DFT results

| Crystal | Case | Functional | θ_C-Hf-N [degrees] | Smallest Cl–Hf–Cl bond angle [degrees] | max. bond angle Cl-Hf-Cl [degrees] | min ∠Cl-Hf-N [degrees] | Maximum Cl-Hf-N angle [degrees] |
|---|---|---|---|---|---|---|---|
| gaseous HfCl3(dmp)⁻ | doublet, anion of: trichloro(3-dimethylaminopropyl)hafnium | ωB97X-D3(BJ) | 75 | 98 | 125 | 81 | 153 |